Crystal & Space group & experimental value & Method & Total magnetic moment per atom [μ_B/atom] \\
\hline
CdZnPdF6 & P-31c & - & r2SCAN meta-GGA & 0.0 \\
Gd$_{3}$OZr & Pm$\bar{3}$m, cubic & - & r2SCAN meta-GGA & 0.0 \\
Ca2CoPt3Si4 & P-4m2 & - & r2SCAN meta-GGA & 0.0 \\
Al$_{3}$FeV$_{12}$ & Pmmm, orthorhombic & - & r2SCAN meta-GGA & 0.1 \\
InO$_{6}$PuRh & P$\bar{3}$1c, trigonal & - & r2SCAN meta-GGA & 0.0 \\
CeNi12B6 & Cmc21 & - & r2SCAN meta-GGA & 0.0 \\
NiPdRh$_{6}$ & C2/m, monoclinic & - & r2SCAN meta-GGA & 0.3 \\
MnO$_{4}$V$_{2}$ & P1, triclinic & MnO4V2 (spinel, Fd-3m): saturation moment per atom = 0.3 μB (4.2 K) & r²SCAN+U & 0.0 \\
Br$_{6}$CoCu$_{4}$F & Cm, monoclinic & - & r²SCAN+U & 0.2 \\
Ca$_{2}$CoNpO$_{6}$ & P2$_{1}$/c, monoclinic & - & r²SCAN+U & 0.4 \\
Li2CrHf2S6 & C2/m & - & r2SCAN meta-GGA & 0.0 \\
Co$_{3}$F$_{8}$Ni & P1, triclinic & - & r²SCAN+U & 0.0 \\
I$_{7}$Li$_{3}$Pa & Cm, monoclinic & - & r²SCAN+rVV10 & 0.0 \\
IrO$_{4}$Sr & Cmc2$_{1}$, orthorhombic & - & r2SCAN meta-GGA & 0.0 \\
Tl3U3VSe8 & R-3m & - & r²SCAN+rVV10 & 0.7 \\
Br$_{9}$Cu$_{2}$NiTl$_{3}$ & P$\bar{3}$m1, trigonal & - & r²SCAN+U+rVV10 & 0.0 \\
Ru2CrSi & Fm-3m & - & r2SCAN meta-GGA & 0.0 \\
Y4Fe4Ga & C2/m & - & r2SCAN meta-GGA & 0.0 \\
AuNbV & Cm, monoclinic & - & r2SCAN meta-GGA & 0.0 \\
CoPV & Pnma, orthorhombic & - & r2SCAN meta-GGA & 0.0 \\
CuF$_{6}$FrNi & Imma, orthorhombic & - & r²SCAN+U & 0.0 \\
Cl$_{4}$F$_{2}$Rb$_{2}$Ru & C2/m, monoclinic & - & r²SCAN+rVV10 & 0.0 \\
Cs$_{2}$Cu$_{2}$F$_{7}$Tl & I4/mmm, tetragonal & - & r2SCAN meta-GGA & 0.0 \\
Ag$_{2}$BiF$_{8}$K & P$\bar{1}$, triclinic & - & r2SCAN meta-GGA & 0.0 \\
GeO$_{2}$V & C2/m, monoclinic & - & r²SCAN+U & 0.0 \\
MoPt2-type Pt$_{2}$V & Immm, orthorhombic & - & r2SCAN meta-GGA & 0.0 \\
Fe$_{2}$IrTa & P4/mmm, tetragonal & - & r2SCAN meta-GGA & 0.0 \\
FeO$_{8}$P$_{2}$Yb & C2/m, monoclinic & - & r²SCAN+U & 0.0 \\
Au$_{3}$Mn$_{2}$Pd$_{7}$ & Fmmm, orthorhombic & - & r2SCAN meta-GGA & 0.0 \\
Hf3Cu2Zn7 & R-3m & - & r2SCAN meta-GGA & 0.2 \\
B$_{2}$FeLi$_{2}$MnO$_{6}$ & Cc, monoclinic & - & r²SCAN+U & 0.0 \\
PbCuF6 & P-1 & - & r2SCAN meta-GGA & 0.1 \\